Computed values

the reaction CH2CHCH2* + O* → CH2CHCH* + OH* on Rh(211) was studied in RPBE//rev-vdW-DF2, where its Ea relative to separately adsorbed reactants equals 2.06 eV.
Within rev-vdW-DF2, the step in which adsorbed CH3NC(CH2)NCH2 and adsorbed O react to give adsorbed CH3NC(CH2)NCH and adsorbed OH on Ru(10-11) (remark: this method missed its lab check) is found to have an Ea relative to separately adsorbed reactants of 1.38 eV.
Within rev-vdW-DF2, the step in which adsorbed N2H4 and adsorbed F react to give adsorbed NH2NH and adsorbed HF on Mo(110) (remark: this method missed its lab check; a lower minimum lies just before the saddle) is found to have an Ea relative to separately adsorbed reactants of 0.77 eV.